Computed values

According to r²SCAN on r²SCAN+rVV10 geometries, a surface O atom (bonded to 2 Ga, and to Zr of the adsorbate; 1.7 Å below the adsorbate-free surface's top heavy atom) beside the adsorbed product of the step O-H* + ZrCl4 → O-ZrCl3* + HCl on OH-covered β-Ga2O3(010) (terminal hydroxyl density 5.8 nm⁻², bridging hydroxyl density 5.8 nm⁻²) (adsorbed at an areal density of 0.73/nm²) (remark: the product may have lower forms) has an O Bader charge (ground state) of -1.29 e and a Q_Bader of O (final state, incl. core-hole charge) of -0.78 e.
According to r2SCAN meta-GGA, Al on La's site next to Hf on La's site in hexagonal La2O3 (P-3m1) (charge -1, C1 symmetry, further mode above the host's phonon bands: the only one, largest on an O with 1 Hf, 3 La and 2 O as neighbours) has a harmonic vibrational frequency of 623 cm-1.